ordered In0.5Ga0.5As, As primary knock-on atom (PKA), CuAu-ordered ZB, knock-on atom with 2 Ga and 2 In neighbours, 144-atom box at 0 K, recoil direction [0.53 -1 -0.79], 57° off the nearest bond, undeflected path passing 1.5 Å from the In atom 4.7 Å ahead, single 11.9 eV recoil run by r²SCAN molecular dynamics -> E_pot(t = 675.87 fs) − E_pot(perfect crystal) 8.00 eV
WSe2, W primary knock-on atom (PKA), 2H polytype, 6-fold Se-coordinated, 150-atom supercell at 0 K, r2SCAN+rVV10 lattice constants, recoil along [-0.32 1 -0.68 -0.47], 16° from the nearest bond direction, impact parameter 0.7 Å to the Se atom 2.4 Å ahead, single trajectory at a 29.7 eV recoil by HSE06 on r²SCAN geometries (remark: not checked against measurements) -> maximum potential energy along the trajectory relative to the perfect crystal 23.71 eV